compound	space group	method	result
Cs2SrV3F12	C2/m	DFT-HSE06	max. abs. magnetic moment per V atom (within atomic spheres) 2.18 μ_B
tetragonal Ca$_{2}$MgAg$_{4}$Zn$_{3}$	P$\bar{4}$m2	DFT-r2SCAN	Ag 4d electron count per atom (filled states) 9.9; mean energy of the filled silver 4d states measured from the Fermi level -5.22 eV; Zn 3d electron count per atom (filled states) 10; mean energy of the filled zinc 3d states measured from the Fermi level -7.53 eV
tetragonal CaPd$_{2}$As$_{2}$	P4/nmm	DFT-r2SCAN	unscreened intraband plasma energy 4.14 eV; minimum unscreened plasma energy over polarizations 3.41 eV; lowest plasmon frequency 14.77 eV; localized surface plasmon resonance quality factor −ε$_{1}$/ε$_{2}$ at 633 nm 0.94; solar absorptance α$_{s}$ (opaque) 38 %; luminous transmittance of a 10 nm thick film 50 %
monoclinic LaMgCu	C2/m	DFT-r2SCAN	ρλ figure of merit along the worst transport axis 32.3 ×10⁻¹⁶ Ω m²
rhombohedral SnSb$_{3}$	R$\bar{3}$m	r2SCAN+rVV10	volume per atom 29.9 Å³ per atom
orthorhombic HfNiZn$_{2}$	Cmcm	DFT-r2SCAN	ρλ figure of merit along the worst transport axis 13.3 ×10⁻¹⁶ Ω m²
BaTa5O8	P4/m	DFT-r2SCAN	Ta–O nearest-neighbor distance 2.06 angstrom; Ba–O nearest-neighbor distance 2.88 angstrom
hexagonal Tm$_{3}$Ni$_{7}$B$_{2}$	P6$_{3}$/mmc	DFT-r2SCAN	DOS at E$_{F}$ 0.46 per eV per atom